Within r2SCAN, the H-decorated V_C near the SiO2/polar-face 4H-SiC interface (3.8 Å from the SiO2/4H-SiC(0001) Si-face interface (interface 1), on the 4H-SiC side) (remark: one site in one model; not checked against measurements) is found to have an E_b (positive = bound) vs. H_i at 7.0 Å depth in 4H-SiC, E_F = E_VBM of 4H-SiC of 0.88 eV and a binding energy (bound if positive) versus interstitial H at a depth of 7.0 Å in 4H-SiC, Fermi energy at mid-gap of 4H-SiC of 2.72 eV.